Calculated properties

We ran DFT (PBE) on YGaAlN3 [P21] and found that its formation energy from the elements is -1.09 eV atom⁻¹.

We ran DFT (PBEsol) on the (10-10) facet of wurtzite BN (11.0 Å thin film) (remark: doubtful: it includes the strain energy of another functional's geometry) and found that its surface energy σ is 2.50 J/m2.

When the (010) surface of Ta2O5 [Pmmn] (6.5 Å film) is calculated with PBE0@PBE, the conduction band minimum below the vacuum level is 2.74 eV. As measured, Ta2O5 (phase not stated) has an electron affinity of 3.3 eV.

When the (110) facet of NbP [I41md, tetragonal] (5.8 Å thin film) is calculated with DFT (LDA), the surface energy σ is 2.63 J/m2.

When SnGe2Si9 [Cm, monoclinic] is calculated with DFT (PBE) (remark: doubtful: it includes the strain energy of another functional's geometry), the formation energy from the elements is 0.06 eV atom⁻¹.

When ZnCd3Te4 [Pm-3m, cubic] is calculated with DFT (PBE), the DOS within ~0.4 eV of E_F is 0.385 states/eV per atom.

We ran DFT (r2SCAN) on Pb incorporated on the Nb sublattice in TaNbCN [Pmm2, orthorhombic] (substituted fraction x = 1/8) (remark: doubtful: it includes the strain energy of another functional's geometry) and found that its substitution energy is 5.40 eV.

We ran revPBE on L12 LaPb3 [Pm-3m] and found that its DOS within ~0.4 eV of E_F is 0.642 states/eV per atom.

When the (10-10) facet of hexagonal FeSe [P63/mmc, hexagonal] (9.9 Å thin film) is calculated with CHGNet 0.3.0 (machine-learned potential), the surface energy σ is 0.34 J/m2.

We ran LAK on Ga2LaYO6 [R32, rhombohedral] (remark: doubtful: it includes the strain energy of another functional's geometry) and found that its formation energy from the elements is -3.01 eV atom⁻¹.

When a sheet of Bi2Te3 [R-3m] (3 layers) is calculated with r²SCAN+rVV10, the directional harmonic mean hole mass ⟨1/m_h*⟩⁻¹ is 0.446 m₀.

When the (11-20) facet of RuCoAl4 [R-3m, rhombohedral] (8.1 Å thin film) is calculated with DFT (PBE), the DOS within ~0.2 eV of E_F is 0.628 states/eV per atom.

When the (11-20) facet of CdMgSSe [R3m, rhombohedral] (4.2 Å thin film) is calculated with DFT (PBEsol), the valence band maximum below the vacuum level is 6.24 eV.

We ran hybrid DFT (HSE06) on β-Si3N4 and found that its calculated E_g^dir is 6.008 eV. In the lab, Si3N4 (c (cubic), Fd-3m) shows a band gap of 4.8 eV.

We ran hybrid DFT (HSE06) on a neutral Bi interstitial in LuBi2O4Cl [P4/mmm] (32-atom cell) and found that its calculated max. energy gap near E_F is 0.373 eV, its calculated HOMO-LUMO energy gap ΔE_HL is 0.267 eV, its net μ_spin per cell is 1 Bohr magnetons and its highest spin moment of any atom is 0.489 Bohr magnetons.

When BaSrF2I2 [R-3m, rhombohedral] is calculated with PET-MAD-S 1.6 (machine-learned potential), the V/N is 32.0 Å3/atom.

We ran PBE+D3 on a freestanding sheet of Sb2Se2Te [R3m, rhombohedral] (2-layer) (remark: doubtful) and found that its valence band maximum below the vacuum level is 4.56 eV.

When the (110) facet of chalcopyrite CuAlS2 (9.4 Å thin film) is calculated with DFT (LDA), the valence band maximum below the vacuum level is 5.82 eV.

We ran HSE06@PBE on K2RbCl3 [I4/mmm] and found that its calculated E_g^dir is 6.442 eV.

We ran DFT (PBE) on H substituting for O (4-fold site) in YNbO4 [P2/c] (1 in 16) and found that its substitution energy is 5.11 eV.

We ran PBE+D3(BJ) on a freestanding sheet of Hf2ZrSe6 [C2/m, monoclinic] (2-layer) (remark: doubtful) and found that its cleavage energy E_cl is 0.54 J/m2.

We ran DFT (PBE) on Hg incorporated on the Al sublattice (site 2 of 3) in InAl3O6 [R3, rhombohedral] (substituted fraction x = 1/12) and found that its lattice constant a is 5.070 Å, its c lattice constant is 13.49 Å, its average distance from the dopant site to its 6 nearest neighbors is 2.264 Å and its ΔV_atom/V_atom is 2.890 %.

When a neutral Sb vacancy (site 2 of 3) in BiSb3Se2Te4 [P1] (30-atom cell, from the pure elements) is calculated with PBE+D3(BJ), the formation enthalpy is 1.84 eV.

When TaNbC2 [P4/mmm, tetragonal] is calculated with DFT (PBEsol), the c13 is 105.7 GPa, the c33 is 804.0 GPa and the c44 is 192.4 GPa.

When Au incorporated on the Ag sublattice (next to 12 Ag) in Ag3Al4 [I4/mmm, tetragonal] (dopant: Au, 16.7%) is calculated with DFT (PBEsol) (remark: doubtful), the DOS within ~0.4 eV of E_F is 0.306 states/eV per atom.

We ran PBE+D3(BJ) on Ti2Sn2AsSe7 [Cm, monoclinic] (near pair) and found that its pair binding energy (negative = bound) is -0.474 eV.

We ran DFT (PBEsol) on Cu incorporated on the Mn sublattice in Na2Mn2AsSb [P4mm, tetragonal] (dopant: Cu, 25%) (remark: not the ground state) and found that its DOS within ~0.4 eV of E_F is 0.595 states/eV per atom, its spin polarization near E_F is -12.38 %, its net μ_spin per cell is 11.33 Bohr magnetons and its highest spin moment of any atom is 3.506 Bohr magnetons.

We ran PW91 on Ga2Ge2O7 [C2/c, monoclinic] and found that its m_e* is 0.29 m₀.

When SnBi2Se2Te2 [R3m, rhombohedral] is calculated with rev-vdW-DF2, the V/N is 31.1 Å3/atom.

We ran HSEsol on In incorporated on the Sn sublattice (site 2 of 3) in Ge2Sn3SiN8 [Pm, monoclinic] (substituted fraction x = 1/6) (remark: doubtful) and found that its net μ_spin per cell is 1 Bohr magnetons.

We ran DFT (PBEsol) on the (001) facet of HfTa2Ge6 [C222, orthorhombic] (6.8 Å thin film) and found that its work function is 4.39 eV.

We ran hybrid DFT (HSE06) on the (0001) surface of trigonal Te [P3221] (9.9 Å film) and found that its work function is 4.68 eV. As measured, Te (P3121) has a work function of 4.7 eV (polycrystal, preferred literature value).